Simulation summary

| Crystal | Space group | Case | Functional | Result |
|---|---|---|---|---|
| ScPtAgAl | F-43m | - | r²SCAN+D3(BJ)-ATM | DOS near EF (about ±0.2 eV) 0.436 states/eV per atom; avg. Fermi velocity vF 6.065 10⁵ m/s |
| Cd3N2 | P-3m1 | - | r2SCAN | DOS near EF (about ±0.2 eV) 0.085 states/eV per atom |
| WRu2Ni3Al4 | P4mm | - | MS0 | DOS near EF (about ±0.2 eV) 0.576 states/eV per atom |
| ordered In0.5Al1.5NAs | Cmm2 | on the lattice of InGa3N2As2 | PBEsol | DOS near EF (about ±0.2 eV) 0.160 states/eV per atom |
| CaGaSn4 | Immm | - | PBEsol | DOS near EF (about ±0.2 eV) 0.447 states/eV per atom |
| MgMnSi | P4/nmm | +2.4% uniaxial strain along [001] | HSE06 | DOS near EF (about ±0.2 eV) 0.297 states/eV per atom; spin polarisation near the Fermi level 8.46 %; highest spin magnetic moment among all atomic sites 3.371 Bohr magnetons |
| GaAlNBi | Pmn2_1 | +3.6% biaxial strain in the (010) plane, other dimensions held | rev-vdW-DF2 | DOS near EF (about ±0.2 eV) 0.300 states/eV per atom; strain energy 23.12 meV per atom; avg. in-plane stress (+ = tension) 4.916 GPa |
| FeMnPtAu5 | Pmm2 | - | LDA | DOS near EF (about ±0.2 eV) 0.718 states/eV per atom; spin polarisation near the Fermi level -52.31 %; highest spin magnetic moment among all atomic sites 3.820 Bohr magnetons |